Computed values

amorphous InGaZnO4, O atom (bonded to 1 In, 1 Ga and 2 Zn at 1.86 to 2.24 Å), melt-quench model no. 7, without defects | r²SCAN (remark: such values missed their lab check; a learned potential made the glass; the sign means little, as η is near 1) | nuclear quadrupole coupling constant C_Q of ¹⁷O -1.14 MHz | asymmetry ηQ of the quadrupole coupling tensor 0.95